## RuCo2Ni (P4/mmm), Au incorporated on the Ru sublattice (Au_Ru), 25% Au
hybrid DFT (HSE06) results
density of states within about 0.4 eV of the Fermi level: 0.315 states/eV per atom
spin polarisation near the Fermi level: -43.54 %
net spin moment of the cell: 26 μB
largest spin moment on one atom: 2.220 μB

## Ti2IrNiCu2Al2 (P-4m2), neutral Ni-on-Cu antisite (site 2 of 2), 32-atom cell
r2SCAN+rVV10 results
density of states within about 0.4 eV of the Fermi level: 0.553 states/eV per atom

## TaNb2C3 (C2/m), O incorporated on the C sublattice (O_C) (site 1 of 2), 1 in 18
r2SCAN+rVV10 results
density of states within about 0.4 eV of the Fermi level: 0.325 states/eV per atom

## Ra2LaMoO6 (I4/mmm), S incorporated on the O sublattice (S_O), 1 in 18
DFT (r2SCAN) results
density of states within about 0.4 eV of the Fermi level: 0.418 states/eV per atom